Computed values

formula, symmetry, theory, remark, formation energy [eV per atom], experiment
Cs2KInCl4, P2/m, r²SCAN, -, -1.90, -
tetragonal Pd5GeP, P4/mmm, r2SCAN+rVV10+SOC, -, -0.47, -
monoclinic Ba2Ag5BiSe2S4, C2/m, PET-MAD-S 1.6+D3(BJ) (machine-learned potential), -, -0.92, -
rhombohedral Si2CGe, R3m, HSE, -, 0.35, -
NiAs-type VS, P63/mmc, HSE, -, -0.98, "formation enthalpy = -188 kJ/mol, or -0.974 eV/atom (B8, 298 K)"
Sc4Te3SeS3, C2, vdW-DF-cx, -, -1.63, -
tetragonal BaRu2C2, I4/mmm, MS1, -, 0.20, -
triclinic Cs2Hg3Zr2S8, P-1, GGA-PBEsol, -, -0.95, -
SnGeP2, I-42d, r²SCAN, -, 0.18, -
tetragonal MgRh2NiC, P4/mmm, OFR2, -, -0.26, -
monoclinic Tl2PbI4, C2/m, GGA-PBEsol, -, -0.76, -
CrCoSe2, P-31m, GGA-PBEsol, doubtful, -0.21, -